Simulation summary

a-InGaZnO (In:Ga:Zn = 3:1:1), In atom (bonded to 6 O; 3.97 Å from the defect) at an O vacancy (charge +2; the missing O was bonded to 4 In; nearest metals In at 2.2 Å, In at 2.4 Å, In at 2.5 Å, In at 2.8 Å and Zn at 3.3 Å) | LAK on r2SCAN geometries (remark: such values missed their lab check, which had only other elements; a learned potential made the glass; includes a lasting rearrangement of the glass) | ¹¹⁵In NQCC (C_Q) 97 MHz
non-crystalline In-Zn oxide of metal composition In:Zn = 2:1, In atom (bonded to 5 O; 3.50 Å from the defect) at an O vacancy holding two H (charge 0; as two H on metals; the missing O was bonded to 4 In; nearest metals In at 2.1 Å, In at 2.3 Å, In at 2.4 Å, In at 2.8 Å and Zn at 3.7 Å) | LAK on r2SCAN geometries (remark: such values missed their lab check, which had only other elements; a learned potential made the glass) | ¹¹⁵In NQCC (C_Q) 141 MHz